{"compound": "Sr2RhPd3In4", "space_group": "C222", "system": "Cd substituting for In (site 2 of 3), 1 in 12", "method": "HSE", "mean density of states in a window of roughly ±0.4 eV centred on E_F [states/eV per atom]": 0.415}
{"compound": "orthorhombic ZnMgS2(001) slab", "space_group": "Pnma, #62", "system": "20.6 Å film", "method": "r²SCAN", "γ_surf [J m-2]": 0.6}
{"compound": "monoclinic CuBSSe", "space_group": "Cc, #9", "method": "PET-OMAD-S (machine-learned potential)", "isotropic shear modulus μ (Hill approximation) [GPa]": 55.84, "VRH Young's modulus [GPa]": 143.0, "polycrystalline Poisson's ratio ν (Hill average)": 0.281, "v_L (polycrystal) [km s⁻¹]": 5.986, "shear sound speed (polycrystalline) [km s⁻¹]": 3.306, "Debye characteristic temperature from elastic data [K]": 444.1}
{"compound": "rhombohedral TaTiCN", "space_group": "R3m, #160", "method": "HSE", "remark": "doubtful: it includes the strain energy of another functional's geometry", "E_form [eV per atom]": -1.2}
{"compound": "monoclinic Ni8PtCo4(100) slab", "space_group": "C2/m, #12", "system": "3.9 Å film", "method": "GGA-PBEsol", "mean density of states in a window of roughly ±0.2 eV centred on E_F [states/eV per atom]": 1.484, "spin polarisation of the electronic states near the Fermi level [%]": -75.76, "largest single-site spin moment (m_max) [μB]": 1.980}
{"compound": "monoclinic AlGaIn2S6", "space_group": "C2/c, #15", "system": "substitutional Tl impurity at the Ga site (TlGa), 1 in 4", "method": "optPBE-vdW", "theoretical maximum gap around the Fermi energy [eV]": 1.246, "theoretical E_LUMO − E_HOMO [eV]": 1.246}
{"compound": "hexagonal Ni5Pd(11-20) slab", "space_group": "P-6m2, #187", "system": "5.1 Å film", "method": "vdW-DF-C09", "magnetic moment per atom [μB/atom]": 0.6}
{"compound": "trigonal In2NiPt3La2(11-20) slab", "space_group": "P3m1, #156", "system": "4.6 Å film", "method": "HSE", "work function [eV]": 3.2}
{"compound": "orthorhombic SbAs3Se6", "space_group": "Pmc21, #26", "method": "HSE06+D3", "average volume per atom [A^3/atom]": 26}
{"compound": "tetragonal NbTa4C5", "space_group": "I4/m, #87", "method": "v2-sregTM", "mean density of states in a window of roughly ±0.2 eV centred on E_F [states/eV per atom]": 0.322}
{"compound": "cubic Nb4NaK3O12", "space_group": "Im-3m, #229", "method": "r²SCAN", "E_form [eV per atom]": -2.8}
{"compound": "tetragonal AlCr4Nb5(101) slab", "space_group": "P4/mmm, #123", "system": "12.2 Å film", "method": "HISS", "work function [eV]": 4.0}
{"compound": "tetragonal InFeZr2(110) slab", "space_group": "P4/mmm, #123", "system": "4.4 Å film", "method": "r²SCAN", "remark": "doubtful", "magnetic moment per atom [μB/atom]": 0.2}
{"compound": "monoclinic As2Sb2Te2Se", "space_group": "P21/m, #11", "method": "r²SCAN+rVV10", "average volume per atom [A^3/atom]": 28}
{"compound": "PtAuCuIn", "space_group": "I-4m2", "method": "r²SCAN", "mean density of states in a window of roughly ±0.2 eV centred on E_F [states/eV per atom]": 0.306, "mean carrier speed at the Fermi energy [10⁵ m/s]": 9.485}
{"compound": "hexagonal Ni2Ge", "space_group": "P63/mmc, #194", "system": "substitutional Au impurity at the Ni site (AuNi) (14-fold site), 1 in 24", "method": "HSE", "mean density of states in a window of roughly ±0.4 eV centred on E_F [states/eV per atom]": 0.377}